First-principles data

compound; symmetry; theory; result
MnGaSb2O6; P1; r2SCAN+rVV10; formation energy from the elements -1.75 eV per atom
barium copper palladium oxide (BaCu2Pd4O8); Cmmm; r²SCAN; computed band gap 0.00 eV
cerium iridium silicide (CeIr2Si); I4_1/amd; PBE; magnetic moment 0.12 μ_B/atom
AuTe2Cl; Cmcm; r2SCAN+D4; formation energy from the elements -0.34 eV per atom